Calculations on bulk InAs (F-43m) in which Se substitutes for 6.25% of the As (N_Se = 1.1×10²¹ cm⁻³) (periodic dopant array, charge state q = 0, cell fixed to the undoped r2SCAN+rVV10 lattice, no SOC) with TASK on r2SCAN geometries (remark: not checked against measurements; the sampled k-points may miss some valleys) yield an E_F − E_CBM of 1.384 eV.
Calculations on crystalline InGaZnO4 (R3m) containing 7.7×10²⁰ cm⁻³ of substitutional Ge on 6.25% of the Ga positions (host crystal with unmixed Ga and Zn layers at its undoped r2SCAN lattice constants, regularly spaced neutral dopants, without spin-orbit effects) with TASK on r2SCAN geometries (remark: not checked against measurements) yield a Fermi level referenced to the CBM in the charged, jellium-compensated undoped cell with as many conduction electrons of 0.925 eV.
Calculations on P63mc ZnO containing 2.6×10²¹ cm⁻³ of H_O substitutional defects (6.25% of O sites) (periodically repeated neutral impurity with 3m point symmetry, at the pure host's r2SCAN lattice constants, SOC not included) with HSE06 on r2SCAN geometries (remark: not checked against measurements; another form is close in energy, and other methods may prefer it) yield an electron Fermi energy (E_F − E_c) from the unperturbed host band structure at the same carrier concentration of 1.760 eV and a Fermi-level DOS of the undoped crystal in the rigid-band approximation (RBA) at the same electron density n of 3.1e+21 per eV per cm³.
Calculations on In2O3 (Ia-3) with H on 2.08% of the O sites (9.5×10²⁰ cm⁻³) (periodic array of neutral dopants, at the undoped r2SCAN lattice, no spin-orbit coupling) with HSE06 on r2SCAN geometries (remark: not checked against measurements) yield an E_F − E_CBM of 1.043 eV.